Compound; Symmetry; Case; Method; Work function Φ [eV]
orthorhombic BaLaPt(010) surface; Cmcm, orthorhombic; -; PBE; 2.23
LiPtIn2; Fm-3m; (111) surface; r²SCAN; 3.50
tetragonal LaNi₂B₂(103) surface; I4/mmm, tetragonal; treated as non-magnetic; r²SCAN; 3.60
γ-TiAl; P4/mmm; (110) surface; PBE; 4.03
CsCl-type IrGa; Pm-3m; (100) surface; r²SCAN; 4.41
hexagonal CsYAu₄(0001) surface; P6/mmm, hexagonal; -; r²SCAN; 1.27
tetragonal BaRh₂P₂(001) surface; I4/mmm, tetragonal; -; r²SCAN; 1.62
tetragonal TbTc₂Si₂(116) surface; I4/mmm, tetragonal; -; r²SCAN; 4.15
B2 YTl(211) surface; -; -; PBE; 3.31
tetragonal Zr₂Al₅Sn(101) surface; P4/mmm, tetragonal; -; r²SCAN; 4.31
cubic BaRu₃C(100) surface; Pm3̄m, cubic; -; r²SCAN; 1.95
fcc RuH(100) surface; -; -; r2SCAN+rVV10; 5.22
tetragonal ThSi₂(001) surface; I4₁/amd, tetragonal; -; PBE; 4.37
tetragonal LiPb₂Se₆(001) surface; I4/mcm, tetragonal; -; r2SCAN+rVV10; 4.39
tetragonal ZrGa₂(111) surface; P4/nmm, tetragonal; -; r²SCAN; 4.36
tetragonal BaIr₄B₄(110) surface; P4₂/n, tetragonal; -; PBE; 2.72
tetragonal CaHf₃Pd₂(001) surface; P4/mmm, tetragonal; -; r²SCAN; 1.94
orthorhombic Ba₃AsO(100) surface; Pnma, orthorhombic; -; r2SCAN+rVV10; 2.59
Li2AcRh3; P6/mmm; (10-11) surface; r²SCAN; 2.97
NaY2Ru; Fm-3m; (210) surface; r2SCAN+rVV10; 2.73
CaThBi4; Cmcm; (151) surface; r2SCAN+rVV10; 4.03
tetragonal AcPt₂Si₂(103) surface; I4/mmm, tetragonal; -; r²SCAN; 3.89
Pd3Tl2S2; R-3m; (0001) surface; r2SCAN+rVV10; 4.62
tetragonal BaSc₂Ga₂(112) surface; I4/mmm, tetragonal; -; PBE; 3.25
LaAuSb2; P4/nmm; (101) surface; r2SCAN+rVV10; 4.30
LaRu3B2; P6/mmm; (11-20) surface; PBE; 3.85
MgAgAs-type LuAuSn(110) surface; -; -; r2SCAN+rVV10; 4.14
tetragonal LaSb₂(112) surface; I4/mmm, tetragonal; -; r2SCAN+rVV10; 3.52
Th5Sn3; P63/mcm; (0001) surface; PBE; 3.04
orthorhombic LaRhGe(101) surface; Pnma, orthorhombic; -; r²SCAN; 2.40
Sc2OsTl; Fm-3m; (110) surface; r2SCAN+rVV10; 4.05
cubic CaAu(111) surface; Pm3̄m, cubic; -; PBE; 3.04